Simulation summary

Formula; Space group; Case; Method; Remark; Result
ZrVPt6; P4/mmm, no. 123; neutral vanadium monovacancy (v_{V}), 32-atom cell; DFT-r2SCAN; -; "density of electronic states g(E) within roughly 0.4 eV on either side of the Fermi level 0.662 states/eV per atom; DOS spin polarization near EF 32.19 %; total spin moment per cell 3.339 μB; max. atomic spin moment ms 1.669 μB"
CoPdGe2Si2; R3m; (11-20) surface, 7.9 Å film; DFT-HSE06; doubtful: it includes the strain energy of another functional's geometry; specific surface energy 1.19 J/m^2
(010) wolframite-type GaNbO4 surface; -; 16.7 Å film; WC; doubtful: it includes the strain energy of another functional's geometry; specific surface energy 1.30 J/m^2
Ti2S3; P-31c, no. 163; neutral titanium monovacancy (V_{Ti}) (site 1 of 3), 40-atom cell; DFT-HSE06; -; density of electronic states g(E) within roughly 0.4 eV on either side of the Fermi level 0.337 states/eV per atom
C15 TiCo2; Fd-3m, no. 227; -; MS0; -; density of electronic states g(E) within roughly 0.4 eV on either side of the Fermi level 1.256 states/eV per atom
β-Sr2SiO4; -; beryllium dopant on a silicon site (Be_{Si}), 1 in 4; DFT-PBEsol; -; substitutional energy 5.96 eV
TaVW4Mo2; P-4m2; Nb substituting for Ta, 1 in 4; DFT-r2SCAN; -; "lattice parameter a 4.462 Å; lattice constant c 6.313 Å; mean distance between the dopant and its 8 nearest neighbours 2.747 Å; relative variation of the volume per atom 0.002 %"
(010) InAlTe3 surface; P21/c, no. 14; 16.2 Å film; DFT-PBEsol; -; calculated Eg 0.71 eV
NbRhCo4; F-43m, no. 216; neutral rhodium on the niobium site (Rh_{Nb}), 24-atom cell; DFT-PBEsol; -; "density of electronic states g(E) within roughly 0.4 eV on either side of the Fermi level 1.333 states/eV per atom; DOS spin polarization near EF -50.24 %; total spin moment per cell 25.78 μB; max. atomic spin moment ms 1.571 μB"
Al2Te5; I4/m, no. 87; -; DFT-PBEsol; -; ΔEf -0.29 eV atom⁻¹
(010) Pt4NiGa surface; Cmmm, no. 65; 11.1 Å film; DFT-PBEsol; -; "density of electronic states g(E) within roughly 0.2 eV on either side of the Fermi level 0.965 states/eV per atom; DOS spin polarization near EF -24.89 %; max. atomic spin moment ms 0.637 μB"
Sc4Rh2AuCu; R-3m; (10-10) surface, 4.0 Å film; PET-MAD-S 1.6 (machine-learned potential); -; specific surface energy 1.57 J/m^2